First-principles data

When CaScO(BO3) (space group Pnma) is calculated with NEVPT2, the Cr³⁺ ⁴T2 band energy is 1.98 eV and the E(⁴T_1(F)) of Cr³⁺ is 3.00 eV.
When orthorhombic scandium molybdate is calculated with NEVPT2, the Cr³⁺ ⁴T2 band energy is 1.91 eV and the E(⁴T_1(F)) of Cr³⁺ is 2.90 eV.
When orthorhombic In2TiO5 (indium titanate) (space group Pnma) (ion: Cr3+, site: In) is calculated with NEVPT2, the Cr³⁺ ⁴T2 band energy is 1.85 eV and the E(⁴T_1(F)) of Cr³⁺ is 2.89 eV.
We ran NEVPT2 on trigonal CsScMo2O8 (cesium scandium molybdate) (space group P-3m1) and found that its Cr³⁺ ⁴T2 band energy is 1.89 eV and its E(⁴T_1(F)) of Cr³⁺ is 2.88 eV.